- am-InGaZnO4, O atom (bonded to 2 In and 1 Zn at 1.89 to 2.12 Å), pristine, quenched model 6: LAK on r²SCAN geometries (remark: such values missed their lab check; a learned potential made the glass) ¹⁷O quadrupolar coupling constant C_Q -3.80 MHz
- α-cristobalite SiO2(101) slab with single (Q3) silanols at a coverage of 4.9 nm⁻², C atom (in C9H24HfN3; bonded to 3 H and N; one of 3 alike) of the adsorbed product of the step O-H* + Hf(NEtMe)4 → O-Hf(NEtMe)3* + HNEtMe, at a coverage of 0.61/nm²: PBEsol ΔSCF on r²SCAN+rVV10 geometries (remark: its lab check passed, but had no case like this; the product may have lower forms) C 1s binding energy (referenced to the vacuum level of the adsorbate-free surface, calibrated to one measured line) 290.49 eV